Task: estimate the DFT-PBEsol result for ZnAl in Cmmm.
Answer: E_form 0.09 eV per atom

Q: What does revPBE give for Ni4SiGe in P-6m2 (remark: doubtful: it includes the strain energy of another functional's geometry)?
A: The E_form is -0.32 eV per atom.

Q: What does DFT (r2SCAN) give for Ca3Hg2 in P4/mbm?
A: The E_form is -0.51 eV per atom.
Measurements on it find a formation enthalpy of -0.496 eV/atom (298 K, Knudsen effusion mass spectrometry).

Task: estimate the SCAN result for TaNbP2 in P3m1 (remark: doubtful: it includes the strain energy of another functional's geometry).
Answer: E_form -0.14 eV per atom

Q: What does SevenNet-l3i5 (machine-learned potential) give for BiIn2GaO6 in R3?
A: The E_form is -1.48 eV per atom.

Task: estimate the r2SCAN+rVV10 result for Bi4Sb2STe8 in C2/m.
Answer: E_form -0.24 eV per atom

Task: estimate the SevenNet-0 (machine-learned potential) result for NiIrCo in P3m1.
Answer: E_form 0.09 eV per atom

Task: estimate the DFT (r2SCAN) result for Sr2ZrHfO6 in P4/mmm (remark: doubtful: it includes the strain energy of another functional's geometry).
Answer: E_form -3.66 eV per atom